Relaxed structures from a DFT study of Ru on Hf's site in a stack of amorphous HfO2 between Ru(0001) electrodes

They can include metastable forms and reference structures, such as a clean host or a free molecule. Learned potentials proposed many of the starting structures, and made any amorphous part.

A periodic cell (Hf42O86Ru76, net moment 4 μB), relaxed in r2SCAN:
204
Lattice="9.7515 0 0 0.3751 9.7442 0 0.8912 0.2495 27.3937" pbc="T T T"
Ru 9.438 0.326 0.026
Ru 7.541 2.28 0.041
Ru 2.959 3.478 0.023
Ru 5.726 4.173 0.017
Ru 1.905 8.116 0.011
Ru 2.269 0.962 0.056
Ru 0.377 2.827 0.133
Ru 8.28 4.794 0.067
Ru 3.806 0.486 2.04
Ru 6.412 1.136 2.016
Ru 4.549 3.098 2.031
Ru 2.675 5.072 1.995
Ru 5.286 5.718 2.008
Ru 7.912 6.346 2.033
Ru 0.796 6.981 2.024
Ru 3.437 7.641 2.005
Ru 6.053 8.296 1.996
Ru 8.657 8.931 2.04
Ru 9.043 1.782 2.121
Ru 1.918 2.441 2.149
Ru 7.171 3.731 2.116
Ru 9.806 4.404 2.122
Ru 1.552 9.585 2.05
Ru 9.411 0.256 4.203
Ru 2.316 0.904 4.189
Ru 4.937 1.57 4.173
Ru 7.539 2.202 4.205
Ru 0.415 2.878 4.207
Ru 3.056 3.572 4.181
Ru 5.662 4.21 4.167
Ru 8.303 4.843 4.199
Ru 1.208 5.498 4.189
Ru 3.806 6.128 4.183
Ru 6.424 6.784 4.183
Ru 9.059 7.436 4.192
Ru 1.931 8.067 4.196
Ru 4.562 8.725 4.183
Ru 7.171 9.368 4.184
Ru 3.793 0.469 6.331
Ru 6.427 1.128 6.349
Ru 9.046 1.774 6.336
Ru 1.933 2.422 6.255
Ru 4.56 3.117 6.299
Ru 7.15 3.732 6.305
Ru 9.804 4.415 6.306
Ru 7.936 6.331 6.317
Ru 3.436 7.636 6.327
Ru 1.541 9.582 6.334
Ru 2.694 5.052 6.36
Ru 5.318 5.698 6.364
Ru 0.802 6.998 6.351
Ru 6.039 8.289 6.351
Ru 8.668 8.937 6.373
Ru 0.477 2.895 8.289
Ru 3.068 3.481 8.325
Ru 2.319 0.878 8.4
Ru 4.954 1.63 8.355
Ru 7.479 2.241 8.359
Ru 5.68 4.158 8.365
Ru 8.323 4.719 8.354
Ru 1.212 5.505 8.433
Ru 6.502 6.787 8.419
Ru 9.021 7.388 8.404
Ru 1.954 8.109 8.362
Ru 4.52 8.738 8.415
Ru 7.114 9.428 8.437
Ru 9.428 0.213 8.486
Ru 3.834 6.107 8.486
O 1.877 2.376 9.843
O 8.866 3.625 10.171
O 7.764 7.114 10.31
O 6.597 0.281 10.493
O 1.339 5.339 10.567
O 9.326 0.214 10.73
O 3.817 5.915 10.745
Hf 2.217 7.301 10.965
Hf 9.827 2.124 11.069
Hf 2.964 3.876 11.109
Hf 9.011 5.555 11.06
Hf 5.784 6.323 11.144
Hf 4.639 0.257 11.23
O 4.203 2.209 11.499
O 7.092 4.912 11.62
Hf 8.246 8.78 11.584
O 3.164 9.053 11.618
O 10.016 7.405 11.663
O 5.982 8.191 11.864
O 1.375 3.238 12.123
O 9.08 2.126 12.924
O 3.605 4.236 12.932
O 9.253 4.955 12.996
O 2.424 6.972 13.032
O 8.075 7.151 13.138
O 5.459 6.045 13.161
O 4.634 0.344 13.305
O 7.715 9.65 13.385
O 6.385 2.919 13.635
Hf 7.28 4.86 13.746
Hf 2.976 9.186 13.746
O 2.376 1.577 13.75
Hf 4.36 2.458 13.767
Hf 10.158 6.742 13.849
Hf 6.313 7.995 13.985
Hf 0.956 2.982 14.155
O 1.007 8.681 14.309
Hf 7.772 1.606 14.412
Hf 3.649 5.853 14.385
O 1.553 5.051 14.467
O 4.341 7.886 14.53
O 8.335 3.712 15.188
O 4.444 4.181 15.212
O 6.799 6.245 15.177
O 9.732 1.479 15.26
O 4.545 1.635 15.673
O 9.457 6.354 15.707
O 2.915 9.612 15.795
O 6.471 8.684 15.908
O 1.942 3.179 16.046
O 2.742 6.567 16.144
Hf 0.974 9.641 16.212
O 7.387 1.56 16.38
O 8.922 8.815 16.519
Hf 1.285 5.137 16.605
Hf 4.794 9.552 16.626
Hf 7.752 7.113 16.753
Hf 3.943 3.213 16.936
Hf 7.869 3.41 17.225
O 5.189 6.563 17.686
O 5.838 3.638 17.752
O 9.798 3.956 17.872
O 3.042 4.725 17.902
O 7.766 5.408 17.911
Hf 7.638 0.253 18.021
O 5.632 0.592 18.112
O 0.963 6.46 18.134
O 3.248 1.763 18.228
O 3.834 8.829 18.212
Hf 3.183 6.87 18.267
O 10.56 9.854 18.255
Ru 1.191 2.262 18.482
O 7.5 8.1 18.551
O 8.128 2.114 18.765
Hf 5.87 5.285 18.982
Hf 9.58 5.556 19.643
Hf 4.334 0.768 19.683
O 4.147 6.077 20.032
O 2.316 7.628 20
O 7.271 6.155 20.238
Hf 10.687 9.06 20.224
O 8.575 9.757 20.183
O 1.468 4.746 20.325
O 9.47 7.432 20.479
O 5.481 8.718 20.454
O 10.28 1.604 20.622
O 8.464 4.021 20.562
O 5.526 4.133 20.743
Hf 7.409 8.111 20.694
O 6.062 1.44 20.753
O 3.128 9.754 20.814
Hf 8.204 2.053 20.874
O 3.51 2.484 20.921
Hf 3.159 4.582 21.265
Hf 3.904 7.775 21.336
Hf 7.047 5.046 21.972
Hf 1.949 1.434 22.116
O 5.783 6.778 22.194
Hf 5.214 2.467 22.255
O 1.147 9.248 22.29
O 2.81 6.273 22.411
O 7.192 3.065 22.548
O 8.83 5.784 22.63
O 1.898 3.441 22.733
O 8.717 1.259 22.844
O 7.602 8.532 22.795
O 3.923 1.149 23.023
O 4.518 4.225 23.023
O 4.027 8.333 23.375
Hf 9.326 9.095 23.597
O 6.831 5.311 24.133
Hf 6.069 7.446 24.088
O 1.659 1.273 24.21
Hf 2.542 6.927 24.28
O 10.263 7.45 24.346
Hf 7.882 2.218 24.419
O 5.882 2.358 24.539
Hf 9.007 5.796 24.541
O 9.261 3.671 24.582
Hf 3.514 0.235 24.746
Hf 1.562 3.264 24.679
Hf 5.18 4.3 24.927
O 1.593 5.323 25.109
O 4.474 6.306 25.079
O 8.367 0.402 25.252
O 7.773 7.336 25.258
O 5.632 9.087 25.27
O 3.458 3.359 25.402
O 2.606 8.59 25.427
Ru 5.84 1.886 27.329
Ru 1.982 5.661 27.324
Ru 4.668 6.353 27.287
Ru 7.38 7.023 27.299
Ru 5.466 9.01 27.328
Ru 8.117 9.682 27.311
Ru 9.942 7.645 27.387

A periodic cell (Hf43O86Ru75), relaxed in r2SCAN:
204
Lattice="9.7515 0 0 0.3751 9.7442 0 0.8912 0.2495 27.3937" pbc="T T T"
Ru 9.457 0.293 0.023
Ru 7.554 2.251 0.031
Ru 1.936 8.106 0.005
Ru 2.307 0.934 0.052
Ru 0.389 2.8 0.125
Ru 8.296 4.769 0.054
Ru 3.825 0.452 2.038
Ru 6.432 1.11 2.017
Ru 4.563 3.07 2.018
Ru 2.693 5.039 1.976
Ru 5.306 5.689 1.994
Ru 7.931 6.314 2.022
Ru 0.818 6.95 2.011
Ru 3.455 7.611 2.001
Ru 6.075 8.265 1.992
Ru 8.679 8.9 2.034
Ru 9.057 1.746 2.12
Ru 1.941 2.41 2.133
Ru 7.193 3.7 2.116
Ru 9.823 4.379 2.11
Ru 1.568 9.556 2.055
Ru 9.427 0.223 4.195
Ru 2.337 0.87 4.182
Ru 4.952 1.538 4.168
Ru 7.555 2.173 4.196
Ru 0.433 2.848 4.189
Ru 3.074 3.542 4.168
Ru 5.678 4.18 4.155
Ru 8.319 4.814 4.19
Ru 1.228 5.467 4.177
Ru 3.821 6.094 4.174
Ru 6.441 6.754 4.176
Ru 9.077 7.402 4.185
Ru 1.949 8.034 4.192
Ru 4.582 8.692 4.183
Ru 7.188 9.335 4.179
Ru 1.953 2.386 6.233
Ru 3.808 0.434 6.33
Ru 6.443 1.096 6.343
Ru 9.056 1.74 6.318
Ru 4.574 3.081 6.294
Ru 7.164 3.699 6.291
Ru 9.818 4.38 6.294
Ru 7.95 6.293 6.316
Ru 0.813 6.962 6.349
Ru 3.452 7.602 6.324
Ru 1.554 9.55 6.327
Ru 2.705 5.015 6.351
Ru 5.332 5.665 6.358
Ru 6.053 8.256 6.352
Ru 8.679 8.903 6.364
Ru 0.509 2.844 8.253
Ru 3.083 3.442 8.318
Ru 2.331 0.848 8.398
Ru 4.975 1.608 8.35
Ru 7.497 2.215 8.352
Ru 5.688 4.124 8.358
Ru 8.334 4.682 8.357
Ru 1.203 5.458 8.425
Ru 6.507 6.755 8.424
Ru 9.045 7.356 8.397
Ru 1.956 8.078 8.359
Ru 4.532 8.682 8.44
Ru 7.122 9.4 8.431
Ru 9.432 0.177 8.486
Ru 3.836 6.074 8.477
O 1.856 2.335 9.848
O 8.722 3.566 10.233
O 7.703 7.114 10.337
O 6.542 0.275 10.518
O 1.267 5.321 10.568
O 9.272 0.156 10.75
O 3.749 5.902 10.755
Hf 2.138 7.278 10.929
Hf 9.797 2.071 10.977
Hf 8.902 5.503 10.992
Hf 2.914 3.877 11.062
Hf 5.699 6.381 11.092
Hf 4.563 0.209 11.151
O 4.151 2.18 11.491
O 6.945 4.953 11.642
Hf 8.172 8.768 11.602
O 9.938 7.362 11.696
O 3.038 9.011 11.709
O 5.927 8.211 11.888
O 1.299 3.249 12.052
O 9.129 1.995 12.926
O 3.558 4.194 12.94
O 9.116 4.906 12.98
O 2.352 6.813 13.01
O 5.343 6.162 13.209
O 7.993 7.165 13.21
O 4.582 0.316 13.271
O 7.67 9.645 13.446
O 2.345 1.55 13.649
O 6.378 2.855 13.591
Hf 4.378 2.402 13.664
Hf 7.151 4.875 13.74
Hf 10.093 6.638 13.76
Hf 2.854 9.274 13.764
Hf 0.933 2.927 14.026
Hf 6.236 8.061 14.021
Hf 3.611 5.838 14.321
Hf 7.819 1.597 14.426
O 1.039 8.475 14.449
O 1.43 4.928 14.476
O 4.211 8.049 14.705
O 8.174 3.748 15.182
O 4.524 4.214 15.199
O 6.757 6.26 15.214
O 9.749 1.635 15.411
O 4.483 1.568 15.601
O 9.54 6.431 15.763
O 2.14 3.063 15.885
O 2.537 9.866 15.894
O 2.563 6.554 16.045
O 6.408 8.69 15.992
O 7.3 1.524 16.374
Hf 1.231 8.245 16.546
Hf 1.273 4.967 16.556
O 8.964 8.724 16.638
Hf 4.594 9.502 16.604
Hf 7.706 7.091 16.776
Hf 4.137 3.178 16.862
Hf 1.244 1.642 17.098
Hf 7.901 3.346 17.193
O 9.951 3.491 17.551
O 2.968 4.604 17.742
O 3.299 8.421 17.686
O 5.89 3.626 17.794
O 5.18 6.438 17.8
Hf 7.538 0.211 17.978
O 3.165 1.628 18.025
O 7.955 5.344 17.956
O 0.97 6.509 18.024
O 5.465 0.475 18.1
O 10.684 9.743 18.143
Hf 3.225 6.563 18.433
O 7.426 8.057 18.567
O 8.058 2.058 18.741
Hf 6.026 5.227 19.107
Hf 9.563 5.671 19.706
Hf 4.37 0.898 19.774
O 2.424 7.631 20.018
O 8.61 9.754 20.114
O 1.556 4.934 20.184
O 4.236 5.899 20.157
Hf 1.018 9.121 20.226
O 7.408 6.189 20.288
O 5.434 8.728 20.351
O 9.525 7.506 20.484
O 10.311 1.546 20.628
O 8.678 4.04 20.552
O 5.911 4.012 20.699
Hf 7.388 8.176 20.712
O 6.087 1.368 20.787
Hf 8.329 2.073 20.837
O 3.166 9.807 20.762
O 3.603 2.594 20.864
Hf 3 4.567 21.423
Hf 3.965 7.753 21.389
Hf 7.185 5.062 22.03
Hf 1.965 1.435 22.139
O 5.871 6.84 22.153
Hf 5.324 2.527 22.274
O 1.233 9.23 22.289
O 7.333 3.071 22.54
O 2.797 6.315 22.466
O 8.962 5.811 22.637
O 1.853 3.44 22.725
O 8.795 1.247 22.837
O 7.644 8.576 22.772
O 4.635 4.301 22.932
O 3.951 1.212 22.971
O 4.091 8.373 23.355
Hf 9.378 9.098 23.597
O 6.907 5.346 24.109
Hf 6.133 7.477 24.093
O 1.711 1.286 24.205
Hf 7.94 2.213 24.428
O 5.925 2.379 24.433
Hf 2.604 6.97 24.353
O 10.331 7.499 24.417
O 9.297 3.683 24.557
Hf 9.103 5.817 24.583
Hf 3.604 0.313 24.747
Hf 1.576 3.247 24.795
Hf 5.263 4.332 24.937
O 4.547 6.324 25.048
O 1.609 5.331 25.063
O 8.417 0.388 25.238
O 7.838 7.364 25.23
O 3.524 3.43 25.302
O 5.694 9.11 25.253
O 2.708 8.66 25.42
Ru 5.848 1.85 27.341
Ru 2.001 5.635 27.302
Ru 4.695 6.335 27.277
Ru 7.405 7.002 27.287
Ru 5.494 8.983 27.328
Ru 8.142 9.655 27.31
Ru 3.869 3.698 27.375
Ru 6.628 4.388 27.39
Ru 9.967 7.623 27.377

A periodic cell (Hf42O86Ru76, net moment 0.2 μB), relaxed in HSE06:
204
Lattice="9.7515 0 0 0.3751 9.7442 0 0.8912 0.2495 27.3937" pbc="T T T"
Ru 2.966 3.453 0.042
Ru 9.061 7.367 0.022
Ru 9.442 0.311 0.074
Ru 2.294 0.935 0.106
Ru 7.543 2.265 0.095
Ru 5.722 4.136 0.064
Ru 8.286 4.753 0.118
Ru 1.933 8.128 0.052
Ru 0.386 2.811 0.178
Ru 6.418 1.104 2.037
Ru 4.549 3.076 2.048
Ru 2.68 5.045 2.002
Ru 5.291 5.693 2.026
Ru 0.803 6.958 2.032
Ru 3.437 7.616 2.028
Ru 6.057 8.265 2.028
Ru 8.655 8.899 2.049
Ru 3.812 0.456 2.059
Ru 9.042 1.76 2.146
Ru 9.808 4.382 2.142
Ru 7.915 6.321 2.051
Ru 1.556 9.564 2.078
Ru 1.922 2.415 2.165
Ru 7.17 3.7 2.159
Ru 9.401 0.222 4.189
Ru 2.327 0.863 4.179
Ru 4.936 1.541 4.171
Ru 7.537 2.163 4.202
Ru 0.408 2.852 4.19
Ru 3.063 3.56 4.172
Ru 5.65 4.191 4.161
Ru 8.302 4.819 4.195
Ru 1.221 5.481 4.173
Ru 3.807 6.087 4.177
Ru 6.426 6.754 4.183
Ru 9.062 7.401 4.191
Ru 1.919 8.041 4.196
Ru 4.565 8.705 4.183
Ru 7.164 9.336 4.175
Ru 1.934 2.389 6.192
Ru 3.785 0.424 6.319
Ru 6.427 1.089 6.327
Ru 9.038 1.735 6.293
Ru 4.55 3.09 6.288
Ru 7.133 3.702 6.277
Ru 9.798 4.389 6.275
Ru 2.687 5.022 6.338
Ru 5.311 5.666 6.343
Ru 7.925 6.294 6.293
Ru 0.795 6.967 6.328
Ru 3.432 7.604 6.295
Ru 6.028 8.252 6.333
Ru 8.65 8.907 6.346
Ru 1.534 9.55 6.306
Ru 0.493 2.851 8.204
Ru 4.965 1.615 8.31
Ru 7.466 2.222 8.302
Ru 3.041 3.438 8.273
Ru 5.668 4.123 8.319
Ru 8.327 4.648 8.315
Ru 1.953 8.086 8.311
Ru 9.41 0.164 8.439
Ru 2.298 0.841 8.353
Ru 1.192 5.46 8.381
Ru 3.802 6.077 8.443
Ru 6.522 6.769 8.404
Ru 9.012 7.365 8.357
Ru 4.491 8.693 8.388
Ru 7.088 9.397 8.389
O 1.842 2.346 9.742
O 8.729 3.583 10.148
O 7.676 7.094 10.26
O 6.485 0.239 10.444
O 1.247 5.318 10.494
O 9.214 0.164 10.673
O 3.746 5.885 10.677
Hf 9.757 2.067 10.932
Hf 2.11 7.256 10.917
Hf 2.912 3.856 11.019
Hf 8.894 5.506 10.974
Hf 5.692 6.348 11.086
Hf 4.527 0.192 11.166
O 4.142 2.167 11.422
O 6.959 4.927 11.588
O 9.904 7.364 11.643
Hf 8.132 8.757 11.57
O 3.025 8.982 11.697
O 5.916 8.186 11.859
O 1.291 3.216 11.973
O 9.107 1.998 12.87
O 3.536 4.173 12.886
O 9.123 4.891 12.942
O 2.284 6.702 12.914
O 7.973 7.136 13.136
O 4.565 0.319 13.245
O 5.352 6.084 13.157
O 7.658 9.629 13.405
O 6.37 2.832 13.543
O 2.365 1.573 13.606
Hf 4.373 2.418 13.663
Hf 7.143 4.846 13.709
Hf 10.068 6.633 13.759
Hf 2.866 9.301 13.767
Hf 0.941 2.945 13.971
Hf 6.21 8.017 14.009
Hf 3.567 5.828 14.284
Hf 7.826 1.585 14.415
O 1.076 8.447 14.417
O 1.425 4.93 14.465
O 4.173 7.934 14.514
O 8.114 3.705 15.151
O 4.474 4.192 15.158
O 6.769 6.254 15.173
O 9.797 1.618 15.283
O 4.533 1.578 15.583
O 9.508 6.372 15.739
O 2.121 3.066 15.823
O 2.604 9.842 15.865
O 2.556 6.559 16.025
O 6.321 8.645 15.964
O 7.423 1.475 16.393
Hf 1.266 8.3 16.545
O 8.959 8.686 16.515
Hf 1.254 4.96 16.554
Hf 4.646 9.607 16.726
Hf 7.692 7.1 16.763
Ru 1.274 1.612 16.88
Hf 4.073 3.164 16.862
Hf 7.921 3.32 17.195
O 9.953 3.431 17.442
O 2.96 4.617 17.737
O 3.295 8.424 17.672
O 5.857 3.637 17.771
O 5.218 6.466 17.852
Hf 7.815 0.206 18.01
O 3.288 1.531 17.994
O 7.963 5.334 17.965
O 0.978 6.515 18.023
O 10.537 9.722 18.139
O 5.597 0.458 18.167
Hf 3.238 6.574 18.429
O 7.563 8.09 18.571
O 8.029 2.117 18.809
Hf 6.045 5.204 19.11
Hf 9.578 5.715 19.715
Hf 4.455 0.9 19.792
O 2.464 7.654 20.026
O 1.559 4.958 20.218
O 4.24 5.897 20.173
Hf 1.065 9.165 20.221
O 8.668 9.786 20.184
O 7.418 6.218 20.299
O 5.474 8.724 20.382
O 9.567 7.534 20.513
O 8.696 4.093 20.609
O 10.341 1.564 20.695
O 5.929 4.034 20.747
Hf 7.438 8.206 20.722
O 3.217 9.822 20.785
O 6.127 1.373 20.865
Hf 8.356 2.112 20.864
O 3.635 2.6 20.913
Hf 3.016 4.586 21.433
Hf 3.992 7.755 21.408
Hf 7.217 5.089 22.047
Hf 2.019 1.447 22.159
O 5.884 6.846 22.196
Hf 5.345 2.545 22.316
O 1.272 9.25 22.319
O 2.822 6.325 22.5
O 7.354 3.1 22.587
O 8.977 5.834 22.706
O 1.89 3.451 22.769
O 7.691 8.553 22.816
O 8.794 1.26 22.883
O 3.996 1.211 23.028
O 4.63 4.303 22.995
O 4.107 8.368 23.402
Hf 9.426 9.118 23.612
O 6.913 5.365 24.141
Hf 6.151 7.485 24.13
O 1.75 1.303 24.241
Hf 2.614 6.969 24.391
Hf 7.967 2.226 24.456
O 5.957 2.409 24.494
O 10.332 7.505 24.477
O 9.326 3.692 24.63
Hf 9.098 5.826 24.634
Hf 3.608 0.29 24.777
Hf 1.616 3.264 24.816
Hf 5.275 4.349 24.966
O 1.627 5.346 25.146
O 4.558 6.338 25.12
O 8.441 0.399 25.28
O 7.822 7.34 25.325
O 5.694 9.104 25.32
O 3.545 3.454 25.39
O 2.712 8.647 25.475
Ru 1.985 5.631 27.349
Ru 4.684 6.346 27.324
Ru 7.396 7.004 27.347
Ru 8.144 9.671 27.331
Ru 5.835 1.874 27.39
Ru 5.472 8.987 27.374

A periodic cell (Hf42O86Ru76, net moment 1.9 μB), relaxed in HSE06:
204
Lattice="9.7515 0 0 0.3751 9.7442 0 0.8912 0.2495 27.3937" pbc="T T T"
Ru 2.952 3.447 0.046
Ru 9.048 7.362 0.02
Ru 9.43 0.305 0.077
Ru 2.266 0.931 0.106
Ru 7.528 2.262 0.094
Ru 5.707 4.132 0.062
Ru 8.271 4.75 0.12
Ru 1.914 8.119 0.056
Ru 0.369 2.807 0.171
Ru 6.403 1.1 2.038
Ru 4.534 3.073 2.047
Ru 2.666 5.041 2.002
Ru 5.278 5.691 2.024
Ru 0.787 6.953 2.034
Ru 3.423 7.612 2.028
Ru 6.041 8.263 2.026
Ru 8.64 8.895 2.049
Ru 3.796 0.454 2.059
Ru 9.031 1.759 2.141
Ru 9.794 4.376 2.142
Ru 7.901 6.319 2.054
Ru 1.544 9.561 2.076
Ru 1.906 2.413 2.169
Ru 7.154 3.697 2.154
Ru 9.387 0.221 4.191
Ru 2.311 0.867 4.181
Ru 4.925 1.538 4.172
Ru 7.525 2.16 4.199
Ru 0.398 2.849 4.191
Ru 3.046 3.556 4.174
Ru 5.636 4.19 4.158
Ru 8.29 4.815 4.194
Ru 1.208 5.478 4.173
Ru 3.796 6.086 4.176
Ru 6.412 6.753 4.179
Ru 9.05 7.401 4.189
Ru 1.908 8.039 4.194
Ru 4.55 8.704 4.181
Ru 7.151 9.336 4.175
Ru 1.915 2.392 6.209
Ru 3.772 0.427 6.317
Ru 6.414 1.09 6.326
Ru 9.03 1.74 6.298
Ru 4.537 3.091 6.284
Ru 7.12 3.699 6.273
Ru 9.787 4.384 6.276
Ru 2.678 5.021 6.337
Ru 5.302 5.665 6.338
Ru 7.914 6.294 6.291
Ru 0.782 6.966 6.322
Ru 3.421 7.605 6.291
Ru 6.016 8.253 6.329
Ru 8.638 8.909 6.344
Ru 1.522 9.551 6.305
Ru 0.467 2.86 8.229
Ru 4.952 1.616 8.308
Ru 7.458 2.218 8.298
Ru 3.035 3.443 8.277
Ru 5.657 4.122 8.317
Ru 8.314 4.658 8.311
Ru 1.941 8.087 8.301
Ru 9.404 0.172 8.436
Ru 2.287 0.845 8.352
Ru 1.192 5.462 8.38
Ru 3.803 6.077 8.436
Ru 6.515 6.769 8.397
Ru 9.004 7.366 8.35
Ru 4.48 8.703 8.384
Ru 7.077 9.397 8.389
O 1.843 2.361 9.763
O 8.813 3.566 10.123
O 7.678 7.095 10.242
O 6.497 0.227 10.455
O 1.287 5.293 10.492
O 9.233 0.2 10.692
O 3.786 5.894 10.658
Hf 8.943 5.522 10.925
Hf 2.16 7.276 10.88
Hf 9.81 2.082 10.993
Hf 2.918 3.863 11.031
Hf 5.743 6.298 11.084
Hf 4.536 0.187 11.171
O 4.147 2.155 11.433
Hf 8.167 8.754 11.54
O 7.047 4.883 11.574
O 9.94 7.374 11.561
O 3.029 8.998 11.7
O 5.913 8.158 11.847
O 1.368 3.164 12.082
O 3.661 4.203 12.834
O 2.283 6.636 12.847
O 9.11 2.023 12.921
O 9.226 4.877 12.907
O 5.463 6.005 13.149
O 8.017 7.095 13.053
O 4.582 0.359 13.257
O 7.686 9.6 13.41
Hf 4.394 2.452 13.667
O 6.43 2.883 13.683
Hf 7.264 4.847 13.686
Hf 10.133 6.616 13.68
O 2.389 1.628 13.803
Hf 2.891 9.329 13.791
Hf 6.244 7.982 13.944
Hf 0.868 2.96 14.096
Hf 3.6 5.846 14.23
O 4.209 7.856 14.261
O 1.029 8.508 14.258
Hf 7.856 1.533 14.46
O 1.548 4.915 14.503
O 6.867 6.271 15.146
O 8.41 3.744 15.16
O 4.365 4.216 15.19
O 9.796 1.484 15.367
O 4.495 1.7 15.613
O 9.716 6.515 15.67
O 6.155 8.7 15.891
O 2.732 9.498 15.903
O 1.931 3.071 16.099
O 2.688 6.716 16.054
O 7.384 1.625 16.397
Hf 0.961 8.258 16.383
Hf 1.367 5.12 16.593
O 8.73 8.707 16.594
Hf 4.648 9.744 16.722
Hf 4.099 3.257 16.928
Hf 7.218 7.177 16.929
Ru 1.328 1.489 17.032
Hf 7.968 3.486 17.211
O 5.332 6.572 17.728
O 5.9 3.688 17.761
O 9.804 4.223 17.826
O 3.09 4.793 17.768
Hf 7.657 0.337 18.021
O 3.233 1.66 18.022
O 7.742 5.479 17.958
O 1.125 6.775 17.959
O 5.63 0.716 18.131
O 10.676 9.718 18.05
O 3.895 8.787 18.285
Hf 3.282 6.857 18.37
O 7.329 8.262 18.645
O 8.19 2.196 18.748
Hf 5.947 5.23 19.143
Hf 9.564 5.561 19.583
Hf 4.368 0.784 19.746
O 4.208 5.995 20.072
O 2.4 7.617 20.059
O 8.672 9.812 20.132
O 1.515 4.909 20.246
Hf 1.015 9.103 20.245
O 7.32 6.218 20.305
O 9.498 7.484 20.34
O 5.489 8.751 20.542
O 8.601 4.098 20.6
O 10.316 1.554 20.702
Hf 7.462 8.2 20.718
O 6.112 1.398 20.785
O 5.778 4.067 20.761
O 3.152 9.764 20.84
Hf 8.336 2.092 20.867
O 3.582 2.525 20.9
Hf 3.028 4.567 21.391
Hf 3.956 7.757 21.434
Hf 1.996 1.44 22.146
Hf 7.161 5.09 22.057
Hf 5.308 2.493 22.274
O 5.794 6.771 22.259
O 1.159 9.182 22.301
O 2.817 6.283 22.494
O 7.307 3.088 22.554
O 1.894 3.448 22.747
O 8.901 5.873 22.715
O 7.641 8.536 22.822
O 8.73 1.228 22.872
O 3.972 1.181 23.034
O 4.579 4.24 23.006
O 4.041 8.352 23.422
Hf 9.359 9.088 23.644
O 1.7 1.284 24.214
O 6.882 5.314 24.17
Hf 6.103 7.453 24.153
Hf 7.931 2.222 24.438
Hf 2.579 6.953 24.385
O 5.93 2.38 24.486
O 10.299 7.486 24.502
O 9.304 3.678 24.581
Hf 9.06 5.806 24.639
Hf 3.564 0.28 24.785
Hf 1.586 3.254 24.786
Hf 5.224 4.304 24.948
O 1.609 5.322 25.142
O 4.517 6.306 25.122
O 8.394 0.408 25.291
O 7.792 7.332 25.314
O 5.649 9.089 25.319
O 3.508 3.384 25.405
O 2.673 8.628 25.484
Ru 4.666 6.334 27.323
Ru 7.381 7.004 27.345
Ru 8.121 9.665 27.337
Ru 5.828 1.87 27.391
Ru 1.97 5.623 27.351
Ru 5.455 8.984 27.373
